Computed values

MS1 run on Ag3NaSe4Zr (P-43m) finished: E_f = -0.76 eV/atom
HSE run on Al5GaP6 (P-4m2), at 1 GPa finished: computed direct band gap = 2.264 eV
PET-OMat-S (machine-learned potential) run on V2Co (I4/mcm) (remark: without LO-TO splitting) finished: top zone-centre optical mode = 372 cm⁻¹
HSE run on ZnY3N (Pm-3m) finished: DOS within ~0.2 eV of E_F = 0.646 states/eV per atom, Hill shear modulus = 66.30 GPa, Hill-averaged Young's modulus = 158.0 GPa, elastic stiffness c11 = 173.9 GPa, elastic stiffness c12 = 41.29 GPa, elastic stiffness c44 = 66.28 GPa